DFT results

## amorphous SiO2, reaction Si-O + HF → Si-F + H-O of one molecule with one Si-O bond, at one 1.63 Å bond picked as typical, with the attacked Si bonded to 4 O, and the leaving O to 2 Si at an angle of 128° to the bond, with the molecule beside it, before it reacts
r²SCAN+rVV10 results
remark: a learned potential made the glass
Si···O separation of the attacked centre and the leaving atom: 1.63 Å
d(Si–F) between the attacked atom and the F from the molecule: 3.61 Å
distance between the attacking molecule's fluorine and the transferring hydrogen: 0.94 Å
separation between the departing oxygen and the hydrogen being transferred: 3.84 Å